First-principles data

Compound, Case, Functional, Remark, Result
"Cu(CH3C(CH2)CH3)* -> Cu* + CH3C(CH2)CH3* on θ-CuAl2(101), Al/Cu terminated", -, r²SCAN+rVV10//rev-vdW-DF2, this method puts whole depositions too far uphill, reaction energy (each species adsorbed separately) 0.20 eV
"wurtzite AlN (0001) slab model (space group P63mc, 7 cation layers, no substrate)", "2×2 lateral cell, 3 adsorbed OH⁻ on the positive polar face and 3 H⁺ on the negative one, 1 In on Al sites per 33 Å² in the first cation layer of the positive face", r²SCAN on r²SCAN+rVV10 geometries, not checked against measurements, solution energy (taking up wurtzite InN and giving off wurtzite AlN) -0.470 eV per In
amorphous MgSiO3, "one H2O molecule, at one cell's bottleneck, in a ring of 2 Mg, 5 Si and 7 O atoms, centred 1.65 Å from the nearest atom of the undisturbed glass, closest contact H to O 1.65 Å", rev-vdW-DF2 on r²SCAN+rVV10 geometries, "not checked against measurements; a learned potential made the glass; for the intact gas, which may also react with the glass; a lower path may be missing", "barrier to permeation (highest point of the easiest path through the glass, relative to the free gas) 0.62 eV; barrier to diffusion (highest point of the easiest path through the glass, relative to the lowest site) 1.93 eV"
GaSe monolayer supported on a polar α-In2Se3-like Al2Se3 monolayer, "(1×1) on (1×1), polar sheet strained to be commensurate, its out-of-plane polarisation away from the GaSe stacked on its six-fold coordinated side", rev-vdW-DF2, not checked against measurements, valence band edge of GaSe relative to the vacuum below the polar layer -4.171 eV; conduction band offset (GaSe's edge minus the polar layer's) 0.853 eV; conduction band edge of GaSe relative to the vacuum below the polar layer -2.409 eV